Computed values

crystal & symmetry & system & experiment & theory & result \\
\hline
La3CuGeSe7 & P63 & - & - & r²SCAN+rVV10 & shear modulus of elasticity 30 GPa; modulus of elasticity 78 GPa \\
Hf$_2$N$_2$S & P$\bar{3}$m1, #164 & - & - & r²SCAN & mean atomic volume 14 Å3/atom \\
Zr$_4$Al$_3$(20$\bar{2}$1) & P6/mmm, #191 & - & - & r²SCAN & WF 3.5 eV \\
Cs$_2$HfF$_6$(0001) & P$\bar{3}$m1, #164 & - & - & r²SCAN+rVV10 & ionization potential (IP) 8.3 eV \\
BaSiO$_3$ & P2$_1$2$_1$2$_1$, #19 & Ni$_\text{i}$ & - & r²SCAN & binding energy for single-Ni insertion -3.02 eV; excess volume of the cell with one added Ni atom over the pristine cell 18.7 Å^3; change in total magnetic moment of the cell on adding one Ni atom 0.00 μB \\
Bi7CuV8O32 & P1 & no spin & - & r²SCAN & mean atomic volume 13 Å3/atom \\
CuAl2-type FeGe$_2$ & - & - & - & r²SCAN & crystal elongation from the Wulff construction 1; flatness of the crystal's equilibrium form 1.16; mean specific surface energy of the Wulff polyhedron 1.08 J/m2; formation energy of a 5 nm nanoparticle 0.223 eV per atom \\
orthorhombic LaGaO3 & Pnma & neutral O vacancy & - & HSE06 & net magnetic moment of the vacancy supercell relative to the pristine supercell 0.00 μB \\
InSb & - & - & bulk modulus = 47.4 GPa (zincblende) & r²SCAN+rVV10 & bulk modulus 46 GPa \\
Zn8AlSi7Sb16 & I-4 & (114) surface & - & r²SCAN & surface formation energy 0.6 J/m2 \\
Zn2AlO2N & Cmc21 & - & - & HSE06 & net magnetic moment μ 0.0 μB per atom \\
Zr5Pb3Sn & P63/mcm & (11-20) surface & - & r²SCAN & surface formation energy 1.4 J/m2 \\